Compound	Space group	Case	measured	Theory	Remark	Result
orthorhombic CsNbS3	Amm2, No. 38	-	-	DFT-r2SCAN	doubtful: it relaxed to a cell whose proportions differ from the given one's by over 8%	bulk modulus 20 GPa
tetragonal Ir3Ga2Al	P4/mmm, No. 123	+0.75% isotropic strain within the (001) plane	-	DFT-r2SCAN	-	out-of-plane strain ε⊥ for the (001) orientation -0.757 %
C	Fd-3m	-	highest zone-centre phonon 1332 cm⁻¹ (diamond, single crystal, Raman)	N12	without LO-TO splitting	highest optical phonon frequency at Γ 1293 cm^-1
BaCdIn3	I-4m2	-	-	PET-MAD-S 1.6 (machine-learned potential)	without LO-TO splitting	highest optical phonon frequency at Γ 159 cm^-1